First-principles data

Q: What does r2SCAN+rVV10 shifted to the HSE06 gap give for Hg$_{2}$PbRb$_{2}$Se$_{4}$ [C2/m]?
A: The theoretical E$_{onset}$ − E$_{g}$ is 0.59 eV, the direct-transition absorption onset at α = 10 × 10⁴ cm⁻¹ is 2.47 eV, the direct-transition absorption coefficient α(589 nm) is 1.5 per μm and the limiting efficiency of a 0.5-micrometre-thick solar cell based on the direct absorption spectrum is 13.8 %.

Task: estimate the r2SCAN meta-GGA result for tau-boride Co$_{21}$Ta$_{2}$B$_{6}$.
Answer: density of states at the Fermi energy including spin-orbit interaction 0.72 per eV per atom and binding energy per atom relative to free atoms (SOC included) 5.36 eV/atom

Q: What does r2SCAN meta-GGA give for PtPd$_{3}$Se$_{4}$ [P4$_{2}$/m]?
A: The R(450 nm) is 36 %, the R(550 nm) is 42 %, the R(633 nm) is 49 % and the R(650 nm) is 49 %.

Q: What does r2SCAN meta-GGA give for NaCs$_{2}$IF$_{6}$ [P-1]?
A: The hole effective mass m$_{h}$* at 14° from the b* axis is 5.3 m₀, the hole mass along an axis tilted 13° from [101] is 6.9 m₀ and the hole mass along an axis tilted 15° from [10−1] is 10 m₀.

Task: estimate the r2SCAN meta-GGA result for Ga$_{3}$AgLa$_{2}$ [Fmmm].
Answer: mean net atomic charge of La from Bader analysis 1.49 e, mean net atomic charge of Ag from Bader analysis -0.80 e and mean net atomic charge of Ga from Bader analysis -0.73 e

Task: estimate the r2SCAN meta-GGA result for SrCo2B2 [I4/mmm].
Answer: color coordinate L* 69, CIELAB a* (+ red, − green) 5, color parameter b* 12 and chroma (C*$_{ab}$) 13

Task: estimate the r2SCAN meta-GGA result for Ti3NbN [Pm-3m].
Answer: V$_{zz}$(Ti) -6.39 ×10²¹ V/m², η of the EFG at Ti 0.00, modulus of the titanium nuclear quadrupole coupling e²Qq/h 38.2 MHz, highest-frequency Ti NQR line 8.18 MHz, V$_{zz}$(Nb) 0.00 ×10²¹ V/m² and V$_{zz}$(N) 0.00 ×10²¹ V/m²

Q: What does r2SCAN+rVV10 give for Na$_{2}$Cs$_{3}$I$_{3}$Cl$_{2}$ [I4/mmm]?
A: The E$_{form}$ is -1.87 eV/atom.

Task: estimate the r2SCAN meta-GGA result for MnNdGeH [P4/nmm].
Answer: R(450 nm) 48 %, R(550 nm) 49 %, R(633 nm) 46 % and R(650 nm) 46 %

Task: estimate the r2SCAN+rVV10 result for C16H15 [P-1].
Answer: linear pressure coefficient of E$_{g}$ 90.5 meV/GPa, theoretical bandgap volume deformation potential α$_{V}$ -1.02 eV, theoretical direct-gap volume deformation potential a$_{V}$ -1.02 eV and bulk modulus 11.3 GPa

Q: What does r2SCAN meta-GGA give for Ba2Ag3InGa4 [P-4m2]?
A: The electron occupation of the 5p subshell per barium atom is 6.0, the normalized first moment of the occupied Ba 5p projected density of states about E$_{F}$ is -13.51 eV, the electron occupation of the 4d subshell per silver atom is 9.7, the normalized first moment of the occupied Ag 4d projected density of states about E$_{F}$ is -5.05 eV, the electron occupation of the 5s subshell per indium atom is 1.1 and the normalized first moment of the occupied In 5s projected density of states about E$_{F}$ is -5.77 eV.

Task: estimate the r2SCAN meta-GGA result for Ga$_{2}$Ni$_{6}$Zr$_{3}$ [Im-3m].
Answer: rigidity modulus 77.1 GPa, elastic modulus 200 GPa, negative ratio of transverse to axial strain 0.29, density 8.19 g/cc, bulk modulus 162 GPa and universal anisotropy factor A$_{U}$ 0.39

Q: What does r2SCAN meta-GGA give for VRu3P2 [Pmc21]?
A: The electronic DOS at the Fermi energy is 0.26 per eV per atom.

Task: estimate the HSE06 hybrid DFT result for BiMnAlO5 [Pbam].
Answer: theoretical smallest direct gap 2.19 eV and theoretical electronic band gap E$_{g}$ with SOC included 2.11 eV

Task: estimate the r2SCAN+rVV10 result for ScCl$_{3}$ [R-3].
Answer: K$_{0}$ 17 GPa

Q: What does r2SCAN meta-GGA give for Cu$_{4}$BaSb$_{2}$ [R-3m]?
A: The E$_{form}$ is -0.30 eV/atom.